AgHgRu2O7 in Imma by r2SCAN => bulk modulus B 177 GPa
Sn2SbTe in R-3m by r2SCAN+rVV10 => bulk modulus B 53 GPa
Ra5Hg4As2 in P-3m1 by r2SCAN+D4 => bulk modulus B 16 GPa
ScTi7N8 in Fm-3m by r2SCAN => bulk modulus B 285 GPa